PBEsol predicts that Hg2AlIn7Sb8Te2 (Pm) has a volume per atom of 34.2 Å^3/atom.